Relaxed structures from a DFT study of the etch step (*O)3SiF + HF(g) + MeOH(g) → (*O)2SiF2 + *OH + CH3OH(g) (HF breaking the Si-O back bond, with MeOH as the proton's relay) on amorphous SiO2 with 4.1 OH per nm²

They can include metastable forms, forms that only their symmetry keeps from distorting, and reference structures, such as a clean host or a free molecule. Many lattices were held, and may come from another functional. Learned potentials proposed many of the starting structures, and made any amorphous part.

A slab (1 C, 2 F, 16 H, 60 O and 29 Si atoms), relaxed in r2SCAN+rVV10 with the first 34 atoms held:
108
Lattice="12.0481 0 0 -0.1842 12.0409 0 0 0 27.5" pbc="T T F"
H 6.495 8.504 6
H 1.397 2.37 6.221
H 5.891 4.253 6.189
H 11.44 11.547 6.235
O 0.269 11.591 6.618
O 0.771 2.226 6.933
O 8.161 3.645 7.092
H 10.633 4.226 7.212
Si 6.606 3.958 7.436
Si 6.571 8.685 7.449
Si 0.771 0.764 7.654
O 7.192 10.182 7.743
H 2.94 4.14 7.884
Si 9.444 3.98 8.027
O 5.941 2.668 8.148
O 7.549 7.546 8.092
O 5.076 8.57 8.086
O 2.237 0.405 8.21
O 6.488 5.182 8.481
O 9.145 0.083 8.704
O 11.695 0.874 8.784
O 9.067 5.368 8.81
O 3.884 10.753 8.875
O 9.703 2.679 8.951
Si 7.654 6.183 8.968
Si 7.948 10.878 9
Si 3.326 0.06 9.347
Si 10.2 1.178 9.301
Si 4.285 9.267 9.312
O 8.806 9.659 9.647
O 2.968 8.441 9.835
O 6.863 11.426 10.101
O 5.329 9.28 10.562
O 2.308 11.819 10.685
Si 3.02 4.295 9.326
O 3.043 5.891 9.452
O 4.471 1.16 9.659
Si 5.36 2.511 9.66
O 4.382 3.741 9.997
O 1.806 3.595 10.141
O 7.314 6.453 10.52
Si 2.862 7.019 10.561
O 6.53 2.612 10.785
O 10.348 1.098 10.901
O 1.401 6.786 11.23
Si 9.172 9.476 11.227
O 11.729 3.29 11.528
O 10.641 10.037 11.524
O 4.127 7.034 11.589
O 9.036 3.189 11.725
Si 1.295 3.316 11.657
O 9.005 7.963 11.745
Si 7.088 11.502 11.707
Si 10.448 2.381 11.898
Si 4.983 8.392 11.924
Si 7.614 2.443 11.973
Si 7.677 7.052 11.972
Si 1.989 0.283 12.134
O 7.964 0.867 12.056
O 8.125 10.342 12.112
O 1.956 1.923 12.21
O 0.306 11.812 12.371
O 6.413 7.934 12.521
O 1.705 4.586 12.618
Si 1.16 6.13 12.694
O 5.828 11.376 12.716
Si 11.38 10.623 12.838
O 4.016 9.261 12.885
O 8.01 5.892 13.024
O 11.692 6.131 13.271
O 2.734 11.614 13.262
O 10.714 1.861 13.387
O 0.177 9.362 13.397
O 7.085 2.808 13.464
H 4.304 3.618 13.489
O 1.922 7.189 13.679
O 10.319 11.287 13.892
Si 3.356 10.276 13.964
Si 1.116 8.455 14.361
H 7.921 10.34 14.373
Si 5.918 11.359 14.372
Si 10.307 0.768 14.501
Si 8.519 5.616 14.539
C 4.203 3.819 14.558
O 9.175 4.127 14.655
H 3.547 4.676 14.704
Si 7.389 1.923 14.807
O 6.167 0.854 14.896
O 8.749 1.061 14.867
Si 11.292 6.412 14.851
O 9.705 6.683 14.924
O 2.264 9.476 14.87
O 7.12 10.432 14.899
O 4.524 10.788 14.944
H 5.177 4.034 14.997
H 4.111 1.907 15.117
H 10.016 4.112 15.143
O 3.583 2.708 15.238
H 2.178 2.74 15.268
F 1.178 2.881 15.321
O 0.09 7.712 15.385
O 7.212 5.8 15.472
H 0.283 4.478 15.583
H 11.968 1.58 15.738
O 11.581 5.079 15.733
O 11.231 0.952 15.802
F 7.204 2.839 16.076
H 7.22 5.366 16.328

A slab (1 C, 2 F, 16 H, 60 O and 29 Si atoms), relaxed in r2SCAN+rVV10 with the first 34 atoms held:
108
Lattice="12.0481 0 0 -0.1842 12.0409 0 0 0 27.5" pbc="T T F"
H 6.495 8.504 6
H 1.397 2.37 6.221
H 5.891 4.253 6.189
H 11.44 11.547 6.235
O 0.269 11.591 6.618
O 0.771 2.226 6.933
O 8.161 3.645 7.092
H 10.633 4.226 7.212
Si 6.606 3.958 7.436
Si 6.571 8.685 7.449
Si 0.771 0.764 7.654
O 7.192 10.182 7.743
H 2.94 4.14 7.884
Si 9.444 3.98 8.027
O 5.941 2.668 8.148
O 7.549 7.546 8.092
O 5.076 8.57 8.086
O 2.237 0.405 8.21
O 6.488 5.182 8.481
O 9.145 0.083 8.704
O 11.695 0.874 8.784
O 9.067 5.368 8.81
O 3.884 10.753 8.875
O 9.703 2.679 8.951
Si 7.654 6.183 8.968
Si 7.948 10.878 9
Si 3.326 0.06 9.347
Si 10.2 1.178 9.301
Si 4.285 9.267 9.312
O 8.806 9.659 9.647
O 2.968 8.441 9.835
O 6.863 11.426 10.101
O 5.329 9.28 10.562
O 2.308 11.819 10.685
Si 3.015 4.287 9.324
O 3.016 5.884 9.446
O 4.475 1.162 9.661
Si 5.361 2.517 9.663
O 4.387 3.75 9.992
O 1.812 3.55 10.123
O 7.334 6.419 10.541
Si 2.852 7.013 10.558
O 6.537 2.635 10.791
O 10.339 1.091 10.905
O 1.402 6.774 11.244
Si 9.184 9.494 11.221
O 10.658 10.043 11.501
O 11.76 3.253 11.554
O 4.135 7.02 11.566
O 9.06 3.191 11.733
Si 1.331 3.287 11.654
O 9.016 7.974 11.708
Si 7.083 11.498 11.708
Si 10.466 2.363 11.912
Si 4.966 8.387 11.912
Si 7.629 2.458 11.971
Si 7.686 7.085 11.967
Si 1.996 0.267 12.141
O 7.932 0.875 12.071
O 8.141 10.359 12.108
O 1.981 1.9 12.219
O 0.304 11.814 12.366
O 6.406 7.955 12.506
O 1.775 4.557 12.585
Si 1.19 6.08 12.702
O 5.816 11.35 12.708
Si 11.4 10.604 12.822
O 3.992 9.228 12.883
O 8.031 6.043 13.155
O 11.729 6.018 13.291
O 2.72 11.566 13.26
O 10.678 1.855 13.418
O 0.193 9.34 13.366
O 7.167 2.847 13.49
O 1.922 7.162 13.683
O 10.34 11.258 13.884
Si 3.322 10.231 13.97
Si 1.088 8.411 14.354
Si 5.869 11.351 14.359
Si 10.307 0.718 14.507
Si 8.379 6.47 14.697
H 7.984 10.64 14.666
O 8.73 0.99 14.845
Si 7.382 1.87 14.781
O 6.155 0.838 14.874
Si 11.464 6.199 14.915
O 8.314 8.052 14.946
H 7.527 8.617 14.898
O 2.238 9.432 14.88
O 7.075 10.414 14.905
O 4.511 10.725 14.939
O 9.876 6.059 15.129
H 6.841 4.943 15.289
O 0.029 7.671 15.342
O 7.379 5.633 15.691
O 11.208 0.804 15.827
O 0.186 5.091 15.782
F 7.319 2.838 16.026
H 11.719 4.334 16.119
H 11.079 1.607 16.361
F 10.598 3.237 16.801
H 8.246 4.84 17.021
H 9.788 3.78 17.215
O 8.833 4.499 17.735
H 9.872 6.317 17.843
C 9.341 5.613 18.49
H 8.513 6.116 18.991
H 10.027 5.209 19.231

A slab (1 C, 2 F, 16 H, 60 O and 29 Si atoms), relaxed in r2SCAN+rVV10 with the first 34 atoms held:
108
Lattice="12.0481 0 0 -0.1842 12.0409 0 0 0 27.5" pbc="T T F"
H 6.495 8.504 6
H 1.397 2.37 6.221
H 5.891 4.253 6.189
H 11.44 11.547 6.235
O 0.269 11.591 6.618
O 0.771 2.226 6.933
O 8.161 3.645 7.092
H 10.633 4.226 7.212
Si 6.606 3.958 7.436
Si 6.571 8.685 7.449
Si 0.771 0.764 7.654
O 7.192 10.182 7.743
H 2.94 4.14 7.884
Si 9.444 3.98 8.027
O 5.941 2.668 8.148
O 7.549 7.546 8.092
O 5.076 8.57 8.086
O 2.237 0.405 8.21
O 6.488 5.182 8.481
O 9.145 0.083 8.704
O 11.695 0.874 8.784
O 9.067 5.368 8.81
O 3.884 10.753 8.875
O 9.703 2.679 8.951
Si 7.654 6.183 8.968
Si 7.948 10.878 9
Si 3.326 0.06 9.347
Si 10.2 1.178 9.301
Si 4.285 9.267 9.312
O 8.806 9.659 9.647
O 2.968 8.441 9.835
O 6.863 11.426 10.101
O 5.329 9.28 10.562
O 2.308 11.819 10.685
Si 3.021 4.299 9.328
O 3.033 5.895 9.457
O 4.473 1.16 9.657
Si 5.361 2.512 9.66
O 4.386 3.745 9.992
O 1.809 3.606 10.152
O 7.308 6.459 10.517
Si 2.859 7.021 10.57
O 6.54 2.606 10.777
O 10.346 1.098 10.902
Si 9.172 9.471 11.225
O 1.41 6.789 11.264
O 11.729 3.291 11.53
O 10.637 10.038 11.516
O 4.132 7.034 11.589
O 9.04 3.177 11.746
Si 1.296 3.32 11.666
Si 7.087 11.505 11.703
O 9.001 7.961 11.75
Si 10.457 2.373 11.911
Si 4.98 8.394 11.924
Si 7.612 2.439 11.976
Si 7.669 7.051 11.971
Si 1.995 0.29 12.134
O 7.967 0.862 12.06
O 8.114 10.331 12.116
O 1.954 1.926 12.211
O 0.309 11.818 12.352
O 6.414 7.946 12.525
O 1.694 4.582 12.644
Si 1.167 6.129 12.728
O 5.827 11.375 12.712
Si 11.387 10.631 12.821
O 4.011 9.261 12.882
O 7.989 5.888 13.022
O 11.698 6.144 13.314
O 2.741 11.613 13.255
O 10.752 1.844 13.392
O 0.201 9.37 13.359
O 7.062 2.796 13.462
O 1.921 7.194 13.716
O 10.328 11.282 13.881
Si 3.361 10.284 13.962
H 7.78 10.165 14.112
Si 1.125 8.485 14.353
Si 5.915 11.362 14.362
Si 10.323 0.762 14.509
Si 8.532 5.629 14.529
O 9.232 4.159 14.578
Si 7.386 1.921 14.803
O 7.174 10.43 14.821
O 6.219 0.813 14.946
O 8.765 1.091 14.862
Si 11.259 6.5 14.862
O 9.671 6.761 14.867
O 2.269 9.496 14.875
O 4.545 10.758 14.942
H 9.993 4.078 15.172
O 0.067 7.794 15.387
O 7.326 5.801 15.589
O 11.263 0.972 15.783
O 11.503 5.224 15.846
F 7.217 2.879 16.048
H 7.005 4.992 15.998
H 0.335 4.992 16.152
H 7.958 10.416 16.425
H 10.984 0.559 16.632
H 9.79 8.855 16.618
H 8.153 8.216 16.939
C 8.918 8.919 17.274
O 8.386 10.256 17.29
H 9.375 11.211 17.657
F 10.106 11.845 17.914
H 9.213 8.679 18.295

A slab (1 C, 2 F, 16 H, 60 O and 29 Si atoms), relaxed in r2SCAN+rVV10 with the first 34 atoms held:
108
Lattice="12.0481 0 0 -0.1842 12.0409 0 0 0 27.5" pbc="T T F"
H 6.495 8.504 6
H 1.397 2.37 6.221
H 5.891 4.253 6.189
H 11.44 11.547 6.235
O 0.269 11.591 6.618
O 0.771 2.226 6.933
O 8.161 3.645 7.092
H 10.633 4.226 7.212
Si 6.606 3.958 7.436
Si 6.571 8.685 7.449
Si 0.771 0.764 7.654
O 7.192 10.182 7.743
H 2.94 4.14 7.884
Si 9.444 3.98 8.027
O 5.941 2.668 8.148
O 7.549 7.546 8.092
O 5.076 8.57 8.086
O 2.237 0.405 8.21
O 6.488 5.182 8.481
O 9.145 0.083 8.704
O 11.695 0.874 8.784
O 9.067 5.368 8.81
O 3.884 10.753 8.875
O 9.703 2.679 8.951
Si 7.654 6.183 8.968
Si 7.948 10.878 9
Si 3.326 0.06 9.347
Si 10.2 1.178 9.301
Si 4.285 9.267 9.312
O 8.806 9.659 9.647
O 2.968 8.441 9.835
O 6.863 11.426 10.101
O 5.329 9.28 10.562
O 2.308 11.819 10.685
Si 3.014 4.294 9.329
O 2.995 5.89 9.456
O 4.472 1.167 9.663
Si 5.365 2.52 9.672
O 4.391 3.758 9.986
O 1.817 3.571 10.151
O 7.315 6.421 10.534
Si 2.842 7.018 10.572
O 6.523 2.628 10.825
O 10.345 1.089 10.903
Si 9.203 9.474 11.214
O 1.402 6.783 11.284
O 11.739 3.271 11.542
O 10.694 9.985 11.497
O 4.134 7.021 11.568
Si 1.31 3.304 11.67
O 8.996 7.962 11.71
Si 7.111 11.489 11.702
O 9.05 3.186 11.75
Si 10.459 2.366 11.904
Si 4.951 8.395 11.906
Si 7.622 2.445 12.008
Si 7.647 7.092 11.959
Si 2.017 0.274 12.148
O 7.952 0.865 12.059
O 8.192 10.371 12.102
O 1.952 1.907 12.226
O 0.343 11.769 12.383
O 6.4 8.008 12.489
O 1.709 4.566 12.637
O 5.863 11.311 12.718
Si 1.18 6.109 12.754
O 3.955 9.257 12.835
Si 11.439 10.552 12.814
O 7.923 6.065 13.168
O 2.776 11.62 13.276
O 10.71 1.832 13.398
O 11.721 6.121 13.362
O 0.23 9.294 13.375
O 7.203 2.778 13.546
O 1.974 7.165 13.714
O 10.371 11.205 13.875
Si 3.366 10.262 13.956
Si 1.172 8.428 14.38
Si 5.955 11.275 14.364
Si 10.359 0.678 14.469
H 8.064 10.538 14.561
Si 8.247 6.497 14.716
O 9.718 7.18 14.739
Si 7.44 1.812 14.835
O 6.247 0.737 14.925
O 8.803 0.931 14.856
Si 11.201 6.554 14.868
O 2.284 9.485 14.888
O 7.173 10.304 14.857
O 4.59 10.653 14.932
H 7.226 8.52 15.083
H 5.124 5.425 15.301
O 4.599 6.793 15.337
O 7.167 7.568 15.298
F 5.623 4.571 15.357
H 5.476 7.235 15.399
O 0.166 7.716 15.437
O 11.338 0.763 15.747
O 8.307 5.194 15.663
H 7.471 4.704 15.761
O 11.196 5.274 15.856
F 7.429 2.681 16.143
H 10.306 4.971 16.092
H 11.483 1.614 16.167
H 2.904 6.526 16.442
C 3.879 6.998 16.562
H 3.742 8.066 16.747
H 4.402 6.537 17.405

A slab (1 F, 11 H, 59 O and 29 Si atoms), relaxed in r2SCAN+rVV10 with the first 34 atoms held:
100
Lattice="12.0481 0 0 -0.1842 12.0409 0 0 0 27.5" pbc="T T F"
H 6.495 8.504 6
H 1.397 2.37 6.221
H 5.891 4.253 6.189
H 11.44 11.547 6.235
O 0.269 11.591 6.618
O 0.771 2.226 6.933
O 8.161 3.645 7.092
H 10.633 4.226 7.212
Si 6.606 3.958 7.436
Si 6.571 8.685 7.449
Si 0.771 0.764 7.654
O 7.192 10.182 7.743
H 2.94 4.14 7.884
Si 9.444 3.98 8.027
O 5.941 2.668 8.148
O 7.549 7.546 8.092
O 5.076 8.57 8.086
O 2.237 0.405 8.21
O 6.488 5.182 8.481
O 9.145 0.083 8.704
O 11.695 0.874 8.784
O 9.067 5.368 8.81
O 3.884 10.753 8.875
O 9.703 2.679 8.951
Si 7.654 6.183 8.968
Si 7.948 10.878 9
Si 3.326 0.06 9.347
Si 10.2 1.178 9.301
Si 4.285 9.267 9.312
O 8.806 9.659 9.647
O 2.968 8.441 9.835
O 6.863 11.426 10.101
O 5.329 9.28 10.562
O 2.308 11.819 10.685
Si 3.028 4.29 9.321
O 3.04 5.887 9.438
O 4.474 1.161 9.661
Si 5.364 2.513 9.662
O 4.394 3.748 9.995
O 1.822 3.558 10.121
O 7.339 6.416 10.54
Si 2.859 7.011 10.552
O 6.543 2.619 10.785
O 10.348 1.097 10.905
O 1.403 6.76 11.219
Si 9.174 9.486 11.223
O 11.762 3.269 11.533
O 10.642 10.052 11.508
Si 1.333 3.292 11.646
O 4.131 7.023 11.571
O 9.06 3.198 11.725
O 9.018 7.969 11.703
Si 7.083 11.506 11.706
Si 10.469 2.383 11.893
Si 4.976 8.383 11.915
Si 7.633 2.456 11.966
Si 7.695 7.065 11.978
Si 1.991 0.266 12.138
O 7.957 0.874 12.064
O 8.127 10.353 12.114
O 1.97 1.9 12.216
O 0.296 11.816 12.368
O 6.413 7.946 12.5
O 1.765 4.558 12.589
Si 1.18 6.084 12.682
O 5.814 11.387 12.707
Si 11.385 10.613 12.824
O 4.011 9.233 12.893
O 8.058 6.021 13.148
O 11.709 6.029 13.249
O 2.707 11.559 13.259
O 10.697 1.892 13.409
O 0.163 9.354 13.397
O 7.162 2.839 13.477
O 1.906 7.175 13.657
O 10.322 11.284 13.884
Si 3.325 10.231 13.972
Si 1.076 8.407 14.353
H 7.918 10.437 14.388
Si 5.87 11.368 14.36
Si 10.298 0.756 14.477
Si 8.352 6.444 14.716
Si 7.377 1.896 14.785
O 6.167 0.849 14.902
O 8.745 1.04 14.864
Si 11.438 6.191 14.875
O 8.327 8.051 14.868
O 2.231 9.429 14.877
O 7.086 10.434 14.879
O 4.502 10.756 14.941
H 7.51 8.542 15.026
O 9.865 6.006 15.1
O 0.019 7.647 15.334
H 11.962 4.175 15.723
O 0.222 5.085 15.712
O 7.274 5.771 15.701
O 11.264 1.004 15.751
H 7.207 4.815 15.791
F 7.331 2.889 16.017
H 11.282 0.359 16.461

A slab (1 C, 2 F, 16 H, 60 O and 29 Si atoms), relaxed in r2SCAN+rVV10 with the first 34 atoms held:
108
Lattice="12.0481 0 0 -0.1842 12.0409 0 0 0 27.5" pbc="T T F"
H 6.495 8.504 6
H 1.397 2.37 6.221
H 5.891 4.253 6.189
H 11.44 11.547 6.235
O 0.269 11.591 6.618
O 0.771 2.226 6.933
O 8.161 3.645 7.092
H 10.633 4.226 7.212
Si 6.606 3.958 7.436
Si 6.571 8.685 7.449
Si 0.771 0.764 7.654
O 7.192 10.182 7.743
H 2.94 4.14 7.884
Si 9.444 3.98 8.027
O 5.941 2.668 8.148
O 7.549 7.546 8.092
O 5.076 8.57 8.086
O 2.237 0.405 8.21
O 6.488 5.182 8.481
O 9.145 0.083 8.704
O 11.695 0.874 8.784
O 9.067 5.368 8.81
O 3.884 10.753 8.875
O 9.703 2.679 8.951
Si 7.654 6.183 8.968
Si 7.948 10.878 9
Si 3.326 0.06 9.347
Si 10.2 1.178 9.301
Si 4.285 9.267 9.312
O 8.806 9.659 9.647
O 2.968 8.441 9.835
O 6.863 11.426 10.101
O 5.329 9.28 10.562
O 2.308 11.819 10.685
Si 3.017 4.295 9.329
O 2.999 5.891 9.454
O 4.472 1.167 9.663
Si 5.365 2.52 9.672
O 4.392 3.758 9.988
O 1.818 3.573 10.151
O 7.315 6.421 10.534
Si 2.843 7.017 10.572
O 6.525 2.626 10.823
O 10.345 1.089 10.903
Si 9.204 9.475 11.213
O 1.402 6.779 11.28
O 11.739 3.272 11.539
O 10.693 9.988 11.497
O 4.133 7.021 11.569
Si 1.31 3.305 11.669
O 8.997 7.963 11.71
Si 7.111 11.49 11.702
O 9.05 3.186 11.751
Si 10.459 2.367 11.904
Si 4.951 8.395 11.906
Si 7.622 2.445 12.007
Si 7.648 7.093 11.959
Si 2.017 0.275 12.148
O 7.953 0.865 12.061
O 8.19 10.37 12.102
O 1.95 1.907 12.226
O 0.344 11.768 12.388
O 6.4 8.007 12.489
O 1.71 4.565 12.637
O 5.862 11.312 12.716
Si 1.182 6.109 12.752
O 3.956 9.259 12.834
Si 11.436 10.554 12.816
O 7.927 6.067 13.168
O 2.78 11.622 13.275
O 10.714 1.833 13.398
O 11.725 6.118 13.366
O 0.223 9.294 13.379
O 7.199 2.779 13.544
O 1.975 7.169 13.707
O 10.364 11.209 13.872
Si 3.369 10.264 13.955
Si 1.173 8.429 14.379
Si 5.957 11.275 14.362
Si 10.359 0.681 14.47
H 8.067 10.532 14.535
Si 8.254 6.498 14.715
O 9.727 7.178 14.742
Si 7.437 1.816 14.834
O 7.18 10.307 14.849
O 6.249 0.736 14.924
O 8.806 0.946 14.863
Si 11.209 6.551 14.873
O 2.284 9.489 14.885
O 4.594 10.651 14.932
H 7.246 8.531 15.083
H 5.124 5.46 15.243
F 5.618 4.602 15.3
O 4.619 6.835 15.278
H 5.508 7.256 15.328
O 7.182 7.578 15.295
O 0.174 7.714 15.44
O 11.342 0.755 15.745
O 8.307 5.196 15.662
H 7.47 4.705 15.751
O 11.205 5.273 15.862
F 7.41 2.689 16.141
H 10.317 4.966 16.097
H 11.488 1.6 16.178
H 2.947 6.614 16.43
C 3.94 7.054 16.523
H 3.842 8.124 16.719
H 4.471 6.571 17.35

A slab (1 C, 2 F, 16 H, 60 O and 29 Si atoms), relaxed in r2SCAN+rVV10 with the first 34 atoms held:
108
Lattice="12.0481 0 0 -0.1842 12.0409 0 0 0 27.5" pbc="T T F"
H 6.495 8.504 6
H 1.397 2.37 6.221
H 5.891 4.253 6.189
H 11.44 11.547 6.235
O 0.269 11.591 6.618
O 0.771 2.226 6.933
O 8.161 3.645 7.092
H 10.633 4.226 7.212
Si 6.606 3.958 7.436
Si 6.571 8.685 7.449
Si 0.771 0.764 7.654
O 7.192 10.182 7.743
H 2.94 4.14 7.884
Si 9.444 3.98 8.027
O 5.941 2.668 8.148
O 7.549 7.546 8.092
O 5.076 8.57 8.086
O 2.237 0.405 8.21
O 6.488 5.182 8.481
O 9.145 0.083 8.704
O 11.695 0.874 8.784
O 9.067 5.368 8.81
O 3.884 10.753 8.875
O 9.703 2.679 8.951
Si 7.654 6.183 8.968
Si 7.948 10.878 9
Si 3.326 0.06 9.347
Si 10.2 1.178 9.301
Si 4.285 9.267 9.312
O 8.806 9.659 9.647
O 2.968 8.441 9.835
O 6.863 11.426 10.101
O 5.329 9.28 10.562
O 2.308 11.819 10.685
Si 3.007 4.298 9.331
O 3.024 5.896 9.466
O 4.476 1.164 9.664
Si 5.366 2.522 9.67
O 4.373 3.746 9.991
O 1.794 3.613 10.164
O 7.312 6.421 10.541
Si 2.843 7.023 10.575
O 6.535 2.686 10.795
O 10.411 1.113 10.895
Si 9.196 9.479 11.219
O 1.401 6.79 11.277
O 10.694 9.977 11.475
O 11.757 3.287 11.629
O 4.119 7.047 11.602
O 9.09 3.22 11.732
Si 1.321 3.324 11.693
O 8.986 7.961 11.736
Si 7.137 11.525 11.709
O 8.043 0.896 11.844
Si 7.669 2.445 11.938
Si 10.473 2.359 11.936
Si 4.946 8.43 11.912
Si 7.633 7.105 11.961
Si 2.012 0.297 12.137
O 8.178 10.366 12.106
O 1.99 1.931 12.22
O 0.329 11.81 12.336
O 6.384 8.006 12.499
O 1.738 4.593 12.657
Si 1.174 6.129 12.749
Si 11.457 10.571 12.773
O 5.94 11.461 12.801
O 3.985 9.301 12.857
O 7.813 6.047 13.197
O 11.713 6.158 13.335
O 0.309 9.328 13.284
O 2.755 11.644 13.274
O 10.66 1.79 13.427
O 7.203 2.732 13.457
H 6.195 5.22 13.578
O 1.977 7.176 13.718
O 10.408 11.166 13.861
O 5.412 4.745 13.955
H 4.174 6.401 14.021
Si 3.378 10.316 13.972
Si 1.183 8.475 14.349
Si 10.147 0.605 14.416
O 8.539 0.704 14.468
Si 5.981 11.359 14.462
H 5.777 3.974 14.602
C 4.52 5.637 14.708
Si 8.239 6.503 14.749
O 9.697 7.19 14.676
Si 11.199 6.607 14.84
H 8.006 10.531 14.783
Si 7.378 1.904 14.892
O 2.304 9.502 14.886
O 7.093 10.259 14.942
O 4.575 10.734 14.944
H 3.689 5.012 15.024
O 6.214 0.782 15.136
H 7.068 8.428 15.172
O 7.119 7.471 15.366
O 0.131 7.802 15.382
F 6.232 3.168 15.55
O 8.412 5.174 15.644
H 5.055 6.07 15.552
O 10.851 0.736 15.865
H 7.741 4.522 15.879
O 11.259 5.365 15.863
F 8.363 2.493 16.039
H 10.408 4.939 16.037
H 10.489 1.404 16.455

A slab (1 C, 2 F, 16 H, 60 O and 29 Si atoms), relaxed in r2SCAN+rVV10 with the first 34 atoms held:
108
Lattice="12.0481 0 0 -0.1842 12.0409 0 0 0 27.5" pbc="T T F"
H 6.495 8.504 6
H 1.397 2.37 6.221
H 5.891 4.253 6.189
H 11.44 11.547 6.235
O 0.269 11.591 6.618
O 0.771 2.226 6.933
O 8.161 3.645 7.092
H 10.633 4.226 7.212
Si 6.606 3.958 7.436
Si 6.571 8.685 7.449
Si 0.771 0.764 7.654
O 7.192 10.182 7.743
H 2.94 4.14 7.884
Si 9.444 3.98 8.027
O 5.941 2.668 8.148
O 7.549 7.546 8.092
O 5.076 8.57 8.086
O 2.237 0.405 8.21
O 6.488 5.182 8.481
O 9.145 0.083 8.704
O 11.695 0.874 8.784
O 9.067 5.368 8.81
O 3.884 10.753 8.875
O 9.703 2.679 8.951
Si 7.654 6.183 8.968
Si 7.948 10.878 9
Si 3.326 0.06 9.347
Si 10.2 1.178 9.301
Si 4.285 9.267 9.312
O 8.806 9.659 9.647
O 2.968 8.441 9.835
O 6.863 11.426 10.101
O 5.329 9.28 10.562
O 2.308 11.819 10.685
Si 2.991 4.294 9.333
O 2.996 5.89 9.475
O 4.476 1.167 9.667
Si 5.358 2.528 9.668
O 4.364 3.75 9.994
O 1.786 3.588 10.161
O 7.312 6.416 10.534
Si 2.838 7.027 10.581
O 6.513 2.704 10.822
O 10.397 1.112 10.897
Si 9.21 9.473 11.211
O 1.402 6.8 11.294
O 10.714 9.962 11.456
O 11.744 3.274 11.633
O 4.127 7.041 11.588
Si 1.31 3.309 11.691
O 9.003 7.958 11.708
Si 7.141 11.511 11.709
O 8.031 0.894 11.832
O 9.08 3.199 11.819
Si 7.655 2.431 11.946
Si 4.97 8.413 11.914
Si 10.476 2.335 11.961
Si 7.663 7.081 11.96
Si 2.019 0.281 12.144
O 8.199 10.369 12.103
O 1.979 1.918 12.229
O 0.343 11.78 12.349
O 6.41 7.988 12.489
O 1.729 4.582 12.645
Si 1.172 6.122 12.759
Si 11.481 10.524 12.765
O 5.953 11.457 12.81
H 4.722 5.21 12.934
O 4.012 9.29 12.86
O 7.925 6.024 13.148
O 11.713 6.158 13.345
O 0.339 9.283 13.263
O 2.778 11.636 13.271
O 10.703 1.739 13.434
O 7.096 2.676 13.477
H 5.786 3.14 13.613
O 2.001 7.136 13.741
O 4.783 3.401 13.919
O 10.422 11.105 13.852
C 4.652 4.869 13.963
Si 3.398 10.301 13.971
Si 10.175 0.545 14.408
O 8.56 0.665 14.41
H 3.671 5.089 14.372
Si 1.206 8.445 14.355
Si 6.011 11.324 14.469
H 5.446 5.288 14.582
Si 8.242 6.433 14.716
O 9.69 7.171 14.726
H 8.017 10.398 14.681
H 4.826 3.074 14.844
Si 11.196 6.6 14.858
O 2.318 9.49 14.879
O 7.103 10.197 14.918
O 4.587 10.737 14.947
Si 7.467 1.859 14.982
O 6.278 0.735 15.175
H 7.013 8.305 15.152
O 7.078 7.352 15.334
O 0.141 7.794 15.387
O 8.429 5.092 15.593
F 6.47 3.03 15.748
H 7.714 4.487 15.832
O 10.873 0.648 15.859
O 11.274 5.344 15.864
F 8.639 2.427 15.963
H 10.422 4.915 16.033
H 10.57 1.37 16.418

A slab (1 C, 2 F, 16 H, 60 O and 29 Si atoms), relaxed in r2SCAN+rVV10 with the first 34 atoms held:
108
Lattice="12.0481 0 0 -0.1842 12.0409 0 0 0 27.5" pbc="T T F"
H 6.495 8.504 6
H 1.397 2.37 6.221
H 5.891 4.253 6.189
H 11.44 11.547 6.235
O 0.269 11.591 6.618
O 0.771 2.226 6.933
O 8.161 3.645 7.092
H 10.633 4.226 7.212
Si 6.606 3.958 7.436
Si 6.571 8.685 7.449
Si 0.771 0.764 7.654
O 7.192 10.182 7.743
H 2.94 4.14 7.884
Si 9.444 3.98 8.027
O 5.941 2.668 8.148
O 7.549 7.546 8.092
O 5.076 8.57 8.086
O 2.237 0.405 8.21
O 6.488 5.182 8.481
O 9.145 0.083 8.704
O 11.695 0.874 8.784
O 9.067 5.368 8.81
O 3.884 10.753 8.875
O 9.703 2.679 8.951
Si 7.654 6.183 8.968
Si 7.948 10.878 9
Si 3.326 0.06 9.347
Si 10.2 1.178 9.301
Si 4.285 9.267 9.312
O 8.806 9.659 9.647
O 2.968 8.441 9.835
O 6.863 11.426 10.101
O 5.329 9.28 10.562
O 2.308 11.819 10.685
Si 2.953 4.269 9.352
O 2.964 5.868 9.491
O 4.478 1.152 9.662
Si 5.351 2.52 9.651
O 4.325 3.711 9.998
O 1.729 3.574 10.196
O 7.334 6.479 10.517
Si 2.86 7.02 10.589
O 6.584 2.66 10.686
O 10.258 1.017 10.904
Si 9.278 9.522 11.192
O 1.445 6.798 11.345
O 10.828 9.894 11.378
O 4.163 7.03 11.571
Si 1.279 3.251 11.732
Si 7.162 11.542 11.708
O 11.725 3.027 11.776
O 9.002 8.047 11.756
O 9.056 3.126 11.901
Si 7.688 7.117 11.947
Si 4.989 8.401 11.912
Si 10.373 2.174 12.04
Si 7.524 2.559 12.012
O 8.395 10.56 12.069
Si 2.061 0.275 12.154
O 7.754 0.968 12.179
O 2.058 1.907 12.273
O 0.369 11.788 12.328
O 6.431 7.999 12.504
O 1.631 4.537 12.68
Si 11.645 10.412 12.667
Si 1.18 6.101 12.789
O 5.985 11.131 12.752
O 4.011 9.236 12.889
O 8.011 6.007 13.046
O 0.62 9.23 13.061
O 6.878 3.229 13.315
O 11.702 6.22 13.327
O 2.817 11.619 13.282
H 5.887 3.263 13.418
O 10.425 1.469 13.491
O 4.33 3.557 13.651
O 2.032 7.052 13.822
H 3.706 2.851 13.853
O 10.649 10.841 13.883
Si 3.441 10.285 13.981
H 4.69 5.476 14.25
Si 1.289 8.43 14.315
H 8.005 9.76 14.441
Si 6.148 11.002 14.378
Si 10.724 0.291 14.55
Si 8.322 6.164 14.64
C 4.266 4.566 14.675
O 9.665 7.084 14.797
O 7.114 9.763 14.818
H 8.147 3.967 14.888
Si 11.219 6.655 14.85
O 2.362 9.488 14.911
O 4.661 10.735 14.941
O 6.899 0.333 15.021
H 3.231 4.756 14.964
O 8.673 4.703 15.235
O 0.057 0.695 15.297
H 6.94 7.803 15.292
O 0.093 7.943 15.294
O 7.092 6.855 15.422
O 9.495 0.191 15.6
H 4.85 4.272 15.552
O 11.479 5.455 15.898
H 0.344 0.167 16.047
H 10.749 4.825 15.972
Si 8.054 0.687 16.082
F 8.043 2.244 16.291
F 7.744 0.026 17.471
